DFT results

With AM05, we obtain for AlCl3 (aluminium trichloride) (R-3c) a calculated band gap E_g of 3.3 eV. Calculations on HfSn3SSe7 (P3m1) (+2.4% biaxial strain in the (0001) plane, other dimensions held) with B3LYP yield a calculated band gap E_g of 1.7 eV. Calculations on Cs2SrCdCl6 (Fm-3m) with DFT-HSE06 yield a calculated band gap E_g of 5.6 eV. With DFT-HSE06, we obtain for BaCa8As5P (P1) a calculated band gap E_g of 2.0 eV.